DFT results

Within harmonic transition-state theory on RPBE//rev-vdW-DF2, the reaction Ru(Me-amd)2(CO)2* → Ru(CH3NC(CH3)NCH2)(Me-amd)(CO)2* + H* on Ru(10-15) precovered with 5.9 CH3 per nm² (1.69 nm² cell, Me-amd: N,N'-dimethylacetamidinate) (remark: the layer rearranges into a higher form than its reference, and a lower one may exist; the search may have missed a lower arrangement of the layer; may be too fast, as any rise to the separated fragments isn't counted; the reactant is unbound in this method, so this means little) is found to have a base-10 logarithm of the forward reaction rate constant in s⁻¹ at 200 °C of 4.6, a base-10 logarithm of the forward reaction rate constant in s⁻¹ at 300 °C of 6.2 and a base-10 logarithm of the forward reaction rate constant in s⁻¹ at 400 °C of 7.3. Within harmonic transition-state theory on rev-vdW-DF2, N₂O* → NO* + N* on acac-precovered Rh(111) (1.9 acac/nm²) (1.57 nm² cell, acac: acetylacetonate) (remark: this method missed its lab check on clean surfaces' barriers) is found to have a base-10 logarithm of the forward reaction rate constant in s⁻¹ at 200 °C of 10.1, a base-10 logarithm of the forward reaction rate constant in s⁻¹ at 300 °C of 10.5, a base-10 logarithm of the forward reaction rate constant in s⁻¹ at 400 °C of 10.8, a log10(k_rev/s⁻¹) at 300 °C, per site at unit coverages of -6.1 and a log10 of the reactive sticking coefficient at 300 °C, neglecting site blocking by the layer of -0.5. the reaction HCOOH* → COOH* + H* on Mo(110) precovered with 6.2 O per nm² (1.12 nm² cell) was studied in harmonic transition-state theory on r2SCAN+rVV10//rev-vdW-DF2 (remark: the same calculation in rev-vdW-DF2 missed its lab check on clean surfaces' barriers; the barrier may be too high, as the path starts above the reactants' lowest state; the layer rearranges into a higher form than its reference, and a lower one may exist), where its base-10 logarithm of the forward reaction rate constant in s⁻¹ at 200 °C equals 9.4, its base-10 logarithm of the forward reaction rate constant in s⁻¹ at 300 °C equals 10.1 and its base-10 logarithm of the forward reaction rate constant in s⁻¹ at 400 °C equals 10.6. the step NH₃* → NH₂* + H* on hfac-precovered Ir(211) (1.6 hfac/nm²) (1.82 nm² cell, hfac: hexafluoroacetylacetonate) was studied in harmonic transition-state theory on optB88-vdW//rev-vdW-DF2 (remark: the same calculation in rev-vdW-DF2 missed its lab check on clean surfaces' barriers), where its base-10 logarithm of the forward reaction rate constant in s⁻¹ at 200 °C equals 1.7, its base-10 logarithm of the forward reaction rate constant in s⁻¹ at 300 °C equals 3.7, its base-10 logarithm of the forward reaction rate constant in s⁻¹ at 400 °C equals 5.1 and its log10(k_rev/s⁻¹) at 300 °C, per site at unit coverages equals 0.7.